DFT results

compound, symmetry, case, method, remark, result
ZrAg3S4, P-43m, -, r²SCAN, -, bulk modulus 25 GPa
L10 CoNi, -, initial space group Cmmm, MS1, -, volume 10.6 Å³/atom
MgVO₃, "Cmcm, #63", "(100) biaxial strain, ε = +0.8%", HSE06, -, magnetic moment 0.20 μB/atom
Mn2Co3, R-3m, -, PBEsol+DMFT, -, computed band gap 0.00 eV
Zr6CrSb2, P-62m, -1.5% uniaxial strain along [1-100], PET-OMat-S (machine-learned potential), -, "energy relative to the unstrained cell 1.547 meV/atom; uniaxial stress, positive in tension -1.622 GPa"
In3Se2S, P3m1, at 3 GPa, HSE06+D3, -, computed smallest direct gap 1.368 eV
Sb₄Ta₂O₁₁, "P-1, #2", -, HSE06, -, computed smallest direct gap 3.774 eV
Ti₃Ag₃Pd₂, "R-3m, #166", -, GGA-PBEsol, -, magnetic moment 0.04 μB/atom
MgMn2Hg2Te5, Cm, spins ferromagnetic, r²SCAN, -, magnetic moment 1.00 μB/atom
Pb₇S₃SeTe₃, "R3m, #160", -, SevenNet-0 (machine-learned potential), -, shear modulus (Hill average) 19.27 GPa; Young's modulus (Hill average) 50.07 GPa; elastic constant C11 64.03 GPa; elastic constant C12 24.94 GPa; elastic constant C13 34.49 GPa; elastic constant C33 58.56 GPa
HfZr₃STe₇, "P3m1, #156", -, r²SCAN+rVV10, -, density of states within about 0.4 eV of the Fermi level 0.257 states/eV per atom
TiTaCo, "Fmmm, #69", -, rMS-RPBEl, -, density of states within about 0.2 eV of the Fermi level 1.107 states/eV per atom
CaLuSi₂, "Amm2, #38", -, LDA, -, density of states within about 0.2 eV of the Fermi level 0.522 states/eV per atom; mean Fermi velocity 3.995 10⁵ m/s
BaLaPd₂P₂, "P-3m1, #164", "(0001) biaxial strain, ε = -2.4%", HSE06, -, density of states within about 0.2 eV of the Fermi level 0.177 states/eV per atom
GaAl₃SbPAs₂, "Amm2, #38", -, GGA-PBEsol, -, computed band gap 0.61 eV
Sc2InSe, R3m, -, HSE06, -, computed band gap 0.00 eV
Bi₂GeN₂O₂, "P-3m1, #164", -, LDA, -, volume 16.6 Å³/atom
MgAg₂GeSe₄, "Ama2, #40", -, GGA-PBEsol, doubtful: it relaxed to a cell whose proportions differ from the given one's by over 8%, volume 25.4 Å³/atom
ScGe2BiTe5, P3m1, -1% biaxial strain in the (0001) plane, GW (G0W0 from PBEsol), -, computed band gap 0.92 eV
Pd₉InPb₂, "P-3m1, #164", -, mBEEF, doubtful: it includes the strain energy of another functional's geometry, formation energy -0.37 eV/atom
La₂RhAl₄Ge₂, "I4/mmm, #139", -, r²SCAN, -, formation energy -0.83 eV/atom
CdSiCl₆, "R-3, #148", -, GLLB-SC, -, hole mass (harmonic mean over directions) 1.885 m_e
Ba₂TiSnO₆, "Fm-3m, #225", "biaxially strained by -2.25% in the (001) plane, cell otherwise fixed", B3LYP, -, computed smallest direct gap 5.281 eV
double perovskite La₂ZnIrO₆, -, -, OFR2, -, magnetic moment 0.10 μB/atom